r2SCAN ΔSCF on r2SCAN+rVV10 geometries predicts that a C atom (in C8H17FeN2; bonded to H, N and 2 C; one of 2 alike) of the adsorbed product of the step O-H* + Fe(iPr-amd)2 → O-Fe(iPr-amd)* + HiPr-amd (iPr-amd = N,N'-diisopropylacetamidinato) on α-cristobalite SiO2(101) with 4.9 single silanols per nm² (coverage 0.61 per nm²) (remark: not checked against measurements; the product may have lower forms) has an initial-state C 1s chemical shift referenced to C bonded to 4 H atoms in the free CH4 molecule of 1.92 eV.
r2SCAN ΔSCF gives the Sn_Ga–C_O pair in β-Ga2O3 [C2/m] (charge +1, on the O site with 3 Ga at 1.84 to 1.94 Å and the Ga site with 6 O at 1.94 to 2.07 Å, atom: C with 1 O at 1.58 Å, 2 Ga at 1.94 Å and 1 Sn at 2.09 Å, part of the defect) (remark: such values missed their lab check) an initial-state contribution to the C 1s core-level shift relative to interstitial C in charge state +4 of -6.68 eV.